Calculated properties

formula; symmetry; system; functional; remark; result
MgO; Fm-3m; B on Mg's site next to interstitial H, charge +1, spin 1/2, about Cs symmetry, nucleus: O with 1 H at 1.15 Å and 5 Mg at 2.12 to 2.14 Å, 2.62 Å from the atom with the most spin; DD-PBE0 on HSE06 geometries; this charge is never the stable one; "¹⁷O hyperfine coupling (Axx + Ayy + Azz)/3 -141 MHz; ¹⁷O anisotropic hfi parameter (A∥ − a)/2 -26.9 MHz; nuclear quadrupole coupling constant of ¹⁷O -4.89 MHz; ∫(ρ↑ − ρ↓) dV over the atom's Voronoi cell 0.163 electrons"
ordered Hf0.5Zr0.5O2; Pc; nitrogen incorporated on the oxygen sublattice complexed with tungsten incorporated on the hafnium sublattice, polar orthorhombic phase, Hf and Zr in alternate (001) planes, charge 0, spin 1/2, on the O site with 2 Hf and 1 Zr at a mean 2.11 Å, about C1 symmetry, nucleus: O with 1 Hf at 2.02 Å and 2 Zr at 2.03 to 2.14 Å, 2.77 Å from the atom with the most spin; PBEsol on HSE06 geometries; -; "¹⁷O hyperfine coupling (Axx + Ayy + Azz)/3 -21.1 MHz; ¹⁷O anisotropic hfi parameter (A∥ − a)/2 -2.22 MHz; ∫(ρ↑ − ρ↓) dV over the atom's Voronoi cell 0.025 electrons"
tetragonal strontium titanium oxide; -; molybdenum incorporated on the titanium sublattice, charge 0, spin 1, about C4h symmetry, nucleus: O with 1 Ti at 1.88 Å, 1 Mo at 2.02 Å and 4 Sr at 2.78 to 2.80 Å, 2.02 Å from the atom with the most spin, mean of 2 alike; HSE06; some of the distortion may be the host's own; "¹⁷O hyperfine coupling (Axx + Ayy + Azz)/3 3.58 MHz; ¹⁷O anisotropic hfi parameter (A∥ − a)/2 1.12 MHz; nuclear quadrupole coupling constant of ¹⁷O -1.55 MHz; ηQ 0.00; ∫(ρ↑ − ρ↓) dV over the atom's Voronoi cell 0.057 electrons; net s-electron spin within the atom's projector augmented-wave sphere -0.001 electrons"
alpha-Al2O3; R-3c; interstitial Ta, charge +2, spin 1/2, about Ci symmetry, nucleus: O with 4 Al at 1.88 to 2.20 Å and 1 Ta at 2.11 Å, 2.11 Å from the atom with the most spin, mean of 2 alike; PBEsol on HSE06 geometries; this charge is never the stable one; "¹⁷O hyperfine coupling (Axx + Ayy + Azz)/3 1.74 MHz; ¹⁷O anisotropic hfi parameter (A∥ − a)/2 -5.68 MHz; ∫(ρ↑ − ρ↓) dV over the atom's Voronoi cell 0.059 electrons"
monoclinic zirconium oxide; P21/c; niobium incorporated on the zirconium sublattice complexed with a vacancy on the oxygen sublattice, charge -1, spin 1, on the O site with 4 Zr at a mean 2.21 Å, about C1 symmetry, nucleus: O with 3 Zr at 2.14 to 2.23 Å and 1 Nb at 2.25 Å, 2.25 Å from the atom with the most spin; HSE06; -; "¹⁷O hyperfine coupling (Axx + Ayy + Azz)/3 1.51 MHz; ¹⁷O anisotropic hfi parameter (A∥ − a)/2 1.36 MHz; nuclear quadrupole coupling constant of ¹⁷O -1.16 MHz; ηQ 0.59; ∫(ρ↑ − ρ↓) dV over the atom's Voronoi cell 0.061 electrons; p-orbital spin population in the atom's PAW sphere 0.007 electrons"
monoclinic hafnium dioxide; P21/c; aluminum incorporated on the hafnium sublattice complexed with interstitial copper, charge +3, spin 1/2, about C1 symmetry, nucleus: O with 3 Hf at 2.05 to 2.14 Å, 2.53 Å from the atom with the most spin; HSE06; -; "¹⁷O hyperfine coupling (Axx + Ayy + Azz)/3 -19.6 MHz; ¹⁷O anisotropic hfi parameter (A∥ − a)/2 -20.3 MHz; nuclear quadrupole coupling constant of ¹⁷O -1.20 MHz; ηQ 0.64; ∫(ρ↑ − ρ↓) dV over the atom's Voronoi cell 0.119 electrons; net s-electron spin within the atom's projector augmented-wave sphere 0.003 electrons"
rutile stannic oxide; -; nitrogen incorporated on the oxygen sublattice complexed with nitrogen incorporated on the oxygen sublattice, charge 0, spin 1, about C2h symmetry, nucleus: O with 3 Sn at 2.06 to 2.08 Å, 2.92 Å from the atom with the most spin, mean of 4 alike; HSE06; -; "¹⁷O hyperfine coupling (Axx + Ayy + Azz)/3 -1.59 MHz; ¹⁷O anisotropic hfi parameter (A∥ − a)/2 -1.79 MHz; nuclear quadrupole coupling constant of ¹⁷O 6.34 MHz; ηQ 0.11; ∫(ρ↑ − ρ↓) dV over the atom's Voronoi cell 0.020 electrons; net s-electron spin within the atom's projector augmented-wave sphere 0.001 electrons"
beta-gallia; C2/m; cadmium incorporated on the gallium sublattice, charge 0, spin 1/2, on the Ga site with 6 O at a mean 2.00 Å, about C1 symmetry, nucleus: O with 2 Ga at 1.80 to 1.81 Å and 1 Cd at 2.11 Å, 3.19 Å from the atom with the most spin; HSE06; -; "¹⁷O hyperfine coupling (Axx + Ayy + Azz)/3 -10.7 MHz; ¹⁷O anisotropic hfi parameter (A∥ − a)/2 -8.24 MHz; nuclear quadrupole coupling constant of ¹⁷O 6.62 MHz; ηQ 0.19; ∫(ρ↑ − ρ↓) dV over the atom's Voronoi cell 0.045 electrons; net s-electron spin within the atom's projector augmented-wave sphere 0.002 electrons"
hexagonal lanthanum(III) oxide; -; silicon incorporated on the lanthanum sublattice complexed with yttrium incorporated on the lanthanum sublattice, charge 0, spin 1/2, about Cs symmetry, nucleus: O with 1 Y at 2.19 Å and 3 La at 2.35 to 2.43 Å, 2.19 Å from the atom with the most spin, mean of 2 alike; DD-PBE0 on HSE06 geometries; this charge is never the stable one; "¹⁷O hyperfine coupling (Axx + Ayy + Azz)/3 -4.25 MHz; ¹⁷O anisotropic hfi parameter (A∥ − a)/2 -4.75 MHz; nuclear quadrupole coupling constant of ¹⁷O 0.83 MHz; ∫(ρ↑ − ρ↓) dV over the atom's Voronoi cell 0.077 electrons"
4H-carborundum; P63mc; oxygen incorporated on the carbon sublattice complexed with sulfur incorporated on the carbon sublattice, 4H polytype, charge +1, spin 1/2, on the hexagonal site of C and the hexagonal site of C, about C1 symmetry, nucleus: O with 3 Si at 1.77 to 1.87 Å, part of the defect, 1.81 Å from the atom with the most spin; HSE06; "probably depends on the cell's size; sensitive to the k-mesh"; "¹⁷O hyperfine coupling (Axx + Ayy + Azz)/3 -95.7 MHz; ¹⁷O anisotropic hfi parameter (A∥ − a)/2 -1.53 MHz; nuclear quadrupole coupling constant of ¹⁷O 6.65 MHz; ηQ 0.31; ∫(ρ↑ − ρ↓) dV over the atom's Voronoi cell 0.026 electrons; net s-electron spin within the atom's projector augmented-wave sphere 0.010 electrons"
α-quartz silicon dioxide; -; magnesium incorporated on the silicon sublattice complexed with sulfur incorporated on the oxygen sublattice, charge -1, spin 1/2, about C1 symmetry, nucleus: O with 2 Si at 1.61 to 1.62 Å, 3.17 Å from the atom with the most spin; HSE06; -; "¹⁷O hyperfine coupling (Axx + Ayy + Azz)/3 -11.0 MHz; ¹⁷O anisotropic hfi parameter (A∥ − a)/2 -2.58 MHz; nuclear quadrupole coupling constant of ¹⁷O -5.52 MHz; ηQ 0.22; ∫(ρ↑ − ρ↓) dV over the atom's Voronoi cell 0.022 electrons; net s-electron spin within the atom's projector augmented-wave sphere 0.001 electrons"
HfSiO4; I41/amd; Si on Hf's site next to Si on Hf's site, charge -1, spin 1/2, about C1 symmetry, nucleus: O with 2 Si at 1.60 to 1.63 Å, 2.75 Å from the atom with the most spin; r²SCAN on HSE06 geometries; "this charge is never the stable one; in a test radical the isotropic part was over 25% off the all-electron value"; "¹⁷O hyperfine coupling (Axx + Ayy + Azz)/3 -72.5 MHz; ¹⁷O anisotropic hfi parameter (A∥ − a)/2 -6.87 MHz"
InGaZnO4 (indium gallium zinc oxide); P2/m; rhenium incorporated on the gallium sublattice, Ga and Zn ordered in rows, charge +2, spin 1, about Cs symmetry, nucleus: O with 1 Re at 1.86 Å, 1 Ga at 1.99 Å and 1 Zn at 2.11 Å, 1.86 Å from the atom with the most spin, mean of 2 alike; PBEsol on HSE06 geometries; -; "¹⁷O hyperfine coupling (Axx + Ayy + Azz)/3 -2.17 MHz; ¹⁷O anisotropic hfi parameter (A∥ − a)/2 -9.17 MHz; nuclear quadrupole coupling constant of ¹⁷O 5.77 MHz; ∫(ρ↑ − ρ↓) dV over the atom's Voronoi cell 0.120 electrons"
α-quartz GeO2; P3121; F on O's site next to Y on Ge's site, charge -1, spin 1/2, about C1 symmetry, nucleus: O with 2 Ge at 1.74 to 1.77 Å, 1.77 Å from the atom with the most spin; PBEsol on HSE06 geometries; this charge is never the stable one; "¹⁷O hyperfine coupling (Axx + Ayy + Azz)/3 -34.6 MHz; ¹⁷O anisotropic hfi parameter (A∥ − a)/2 -10.8 MHz; nuclear quadrupole coupling constant of ¹⁷O -7.16 MHz; ∫(ρ↑ − ρ↓) dV over the atom's Voronoi cell 0.066 electrons"
zircon-type ZrSiO4; -; lanthanum incorporated on the zirconium sublattice complexed with interstitial hydrogen, charge +2, spin 1, about C1 symmetry, nucleus: O with 1 Si at 1.60 Å, 1 Zr at 2.17 Å and 1 La at 2.41 Å, 2.33 Å from the atom with the most spin; DD-PBE0 on HSE06 geometries; the defect's images may have set the spin's place; "¹⁷O hyperfine coupling (Axx + Ayy + Azz)/3 -5.77 MHz; ¹⁷O anisotropic hfi parameter (A∥ − a)/2 -15.9 MHz; nuclear quadrupole coupling constant of ¹⁷O 4.46 MHz; ∫(ρ↑ − ρ↓) dV over the atom's Voronoi cell 0.179 electrons"